First-principles data

DD-PBE0 + transition-state theory with r2SCAN prefactors run on H2 molecule at an interstitial site in amorphous InGaZnO with an In:Ga:Zn ratio of 1:2:1, mean across sites adjacent to voids (remark: a learned potential made the glass; not checked against measurements) finished: log10(Γ/s⁻¹) for H2 site-to-site hopping via the lowest barrier, q = 0, T = 100 °C = -0.9, log10(Γ/s⁻¹) for H2 site-to-site hopping via the lowest barrier, q = 0, T = 250 °C = 2.9, log10(Γ/s⁻¹) for H2 site-to-site hopping via the lowest barrier, q = 0, T = 400 °C = 5.0
B3LYP-D4/C-PCM run on first transition state in the aqueous cleavage of the Si-N bond of Si(OH)3-NHSiH3 (a cluster model of silicon nitride) by H3PO4 with H3O⁺, 3 further explicit waters, etchant at 1 mol/L, its parts already together, associative path; at this point: Si-O forms finished: interatomic distance r(Si-N) for the bond to the departing group = 1.845 Å, imaginary frequency (absolute value) = 44 cm^-1, forming Si–O bond distance = 2.736 Å, angle between the incoming and leaving groups at the reaction center = 171 deg
transition-state theory on ωB97M-V//PBE0-D3(BJ) with Lindemann falloff run on the gas-phase reaction Ni(tmeda)Cl2 → Ni(CH3N(CH2)CH2CH2N(CH3)CH3)Cl + HCl, tmeda: tetramethylethylenediamine (remark: this method missed its lab check on main-group rates; the saddle lies below the separated products; a ground state's spin is unsure; a bond opens before this saddle, over an unknown barrier) finished: upper-limit log10 k (k in s⁻¹) at 300 °C with 100 Pa of N2 as bath gas = -7.2
CCSD(T)//PBE0-D3(BJ) run on gas-phase reaction AsH2(OMe) → AsH2 + OMe (remark: not checked against measurements) finished: bond strength as the dissociation enthalpy at T = 298 K = 278.6 kJ/mol
RPBE//rev-vdW-DF2 run on AlNb2 (space group No. 136) (remark: not checked against measurements) finished: ΔfG at T = 200 °C within the harmonic approximation = -0.272 eV per atom, ΔfG at T = 300 °C within the harmonic approximation = -0.266 eV per atom, ΔfG at T = 400 °C within the harmonic approximation = -0.261 eV per atom
r2SCAN+rVV10//rev-vdW-DF2 run on the reaction SiHOCH(CH3)2* → SiOCH(CH3)2* + H* on Si-terminated C54-TiSi2(111) (remark: the same calculation in rev-vdW-DF2 missed its lab check) finished: activation energy from the adsorbed reactant = 0.67 eV
r2SCAN+rVV10 on rescaled r2SCAN geometries run on Al3Sc (space group Pm-3m), B trapped at a vacancy of Al, B next to 4 Al and 4 Sc, including the vacancy's formation, B taken from B2H6 with release of H2, removed Al referred to the pure element (remark: not checked against measurements) finished: E_sol (no ZPE) = 2.34 eV, impurity solution energy after r2SCAN zero-point correction = 1.95 eV
binary-encounter-Bethe (BEB) theory on Hartree-Fock orbitals with an ωB97M-V threshold run on gaseous Se(SiMe3), name: (trimethylsilyl)selenium (remark: not checked against measurements) finished: total electron impact ionisation cross-section at 70 eV = 15.9 Å², total electron impact ionisation cross-section at 100 eV = 15.1 Å², total electron impact ionisation cross-section at 200 eV = 11.5 Å², total electron impact ionisation cross-section at 500 eV = 6.54 Å², total electron impact ionisation cross-section at 1000 eV = 3.91 Å²
DD-r2SCAN run on zinc-blende BN, substitutional Co impurity at the B site, global-minimum configuration found for each charge state (remark: not checked against measurements) finished: lowest principal elastic dipole moment at charge +1 and EF = Ev (positive sign: defect expands the lattice) = 15.4 eV, middle eigenvalue of the elastic dipole tensor, charge state +1, EF at the valence band maximum (positive for lattice expansion) = 15.8 eV, highest principal component of the elastic dipole tensor, P_max (charge state +1, Fermi level at the valence band maximum, positive for expansion of the host) = 27.2 eV
r2SCAN on r2SCAN+rVV10 geometries run on low-cristobalite SiO2 (101) facet terminated by single silanols at 4.9/nm², Cl atom (in Cl3H2Hf2O3; bonded to Hf; accepting an H bond from O; one of 3 alike) of the adsorbed product of the step Hf-O-H* + HfCl4 → Hf-O-HfCl3* + HCl (earlier: HfCl4 binds at O-H and loses Cl as HCl, then H2O replaces the grafted group's Cl with OH, releasing HCl (three times)), coverage 0.61 × 10¹⁴ cm⁻² (remark: the product may have lower forms) finished: ground-state QTAIM charge of Cl = -0.67 e, net Bader charge of the core-ionized chlorine atom, core-hole charge included = 0.07 e, change in adsorbate Bader electron population from the ground state to the core-hole state (overestimates electron transfer) = 0.08, spread of the Cl 2p3/2 initial-state shifts across like atoms (highest minus lowest) = 0.27 eV
HSE06 run on ordered Mg0.5Zn0.5Ag (space group No. 225), geometry optimized at the r²SCAN level finished: resistivity–mean free path product, constant-λ approximation = 8.77 ×10⁻¹⁶ Ω m²
PBEsol run on hydroxylated α-Al2O3(0001) (15.3 bridging OH/nm²), band of the torsion of CH3 bonded to Si (3 modes per cell) at the reacting site after the step O-H* + SiMe2(NMe2)2 → O-SiMe2(NMe2)* + HNMe2, slab model with a cell area of 1.4 nm² (remark: such values missed their lab check in r2SCAN+rVV10; the product may have lower forms; less sure, as it couples to atoms that were held) finished: harmonic freq. (intensity-weighted avg.) = 325 cm^-1